Simulation summary

## a free-standing (111) film of 6 cation layers cut from polar orthorhombic (Pca21) ZrO2, polar axis c, with 1 × (OH⁻ added on the positive face and H⁺ added on the negative face), doped with 2 N for O and 1 O vacancy per 46 Å² cell, dopants in the outermost cation layer at the polarization's negative face
r2SCAN+rVV10 results
remark: this method missed its lab check; includes a lasting rearrangement of the host; the doped film is only metastable with the dopants in the middle
segregation energy relative to the middle of the film (negative if favorable): -0.696 eV per N